Calculated properties

According to r2SCAN+rVV10, rock salt GaN with Si on 12.5% of the cation sites and compensating vacancies on 4.17% of the cation sites (stress-free, one quasi-random Ga40Si6N48 cell) has an effective CN of Ga of 5.7, a mean bond length at Ga sites of 2.087 Å, an effective CN of Si of 5.6, a mean bond length at Si sites of 1.918 Å, an effective CN of N of 5.4 and a mean bond length at N sites of 2.056 Å.

At the r2SCAN+rVV10 level, Ga-substituted AlN in the layered hexagonal phase, kept flat, with Ga at 16.7% cation-site occupancy (fully relaxed Al40Ga8N48 supercell, one special quasi-random structure) shows a unit-cell volume per cation site of 19.82 Å^3 and a lattice parameter ratio c/a of 1.282.